## MnMoVW in No. 216, niobium substituting for vanadium, substitution level 1/8
LDA+U results
calculated energy of the lowest unoccupied state relative to the highest occupied state: 0.000 eV

## NpO₅Se, scandium substituting for neptunium in a sheet, substitution level 1/4
DFT (PBEsol) results
remark: doubtful
maximum site-projected spin moment: 0.000 μB

## Al₃Cu₂ in No. 164
r²SCAN+D3(BJ) results
density of states within about 0.4 eV of the Fermi energy: 0.232 states/eV per atom

## Au₈Ga₂Sb in No. 12
HSE06 hybrid DFT results
volume: 18.2 A^3/atom

## InNa₃Sb₂ in No. 14, tin substituting for antimony (site 3 of 4), substitution level 1/16
r2SCAN meta-GGA results
total spin magnetic moment of the cell: 1 μB
maximum site-projected spin moment: 0.267 μB

## B₂Cr₂Ni in No. 71, cobalt substituting for nickel, substitution level 1/7
MS-B86bl results
remark: doubtful: it includes the strain energy of another functional's geometry
ΔE_sub: 0.02 eV

## ε-FeSi in No. 198, silver substituting for iron, substitution level 1/32
DFT-LDA results
remark: doubtful: it includes the strain energy of another functional's geometry
ΔE_sub: 4.88 eV

## CdHgSe₄Zn₂ in No. 6, copper substituting for mercury, substitution level 1/4
LC-ωPBE results
calculated energy of the lowest unoccupied state relative to the highest occupied state: 4.684 eV
total spin magnetic moment of the cell: 1 μB
maximum site-projected spin moment: 0.436 μB

## Fe₂PdTi₃ in No. 123
TM results
density of states within about 0.2 eV of the Fermi energy: 0.598 states/eV per atom

## Mo₂S₆Sn in No. 156, neutral tin antisite on the sulfur site (site 4 of 6), supercell size: 36 atoms, reference: pure elements
HSE06 hybrid DFT results
remark: doubtful: it includes the strain energy of another functional's geometry
defect formation energy: 3.10 eV

## AuCsSe₃ in No. 15, (001) face, film thickness 7.1 Å
DFT (PBEsol) results
surface energy: 0.13 J m⁻²

## Ag₂CaSe₄Te in No. 74
DFT (PBEsol) results
remark: without LO-TO splitting
highest-frequency Γ mode without LO–TO splitting: 221 1/cm

## Al₆PSb₅ in No. 25
r2SCAN meta-GGA results
orientationally averaged effective hole mass (harmonic average): 0.283 m0

## AgBaSi in No. 198
PET-MAD-S 1.6 (machine-learned potential) results
compression modulus: 48 GPa

## Co4Pt4Ni in I4/mmm, (110) surface, 11.2 Å film
HSE06 hybrid DFT results
calculated E_g: 0.00 eV

## Ru2Co3Cu5 in P-6m2, Ag substituting for Cu (site 1 of 3), 20% Ag
DFT (PBEsol) results
density of states within about 0.4 eV of the Fermi energy: 0.818 states/eV per atom
spin polarization ratio near the Fermi energy: -11.91 %
total spin magnetic moment of the cell: 3.464 μB
maximum site-projected spin moment: 1.361 μB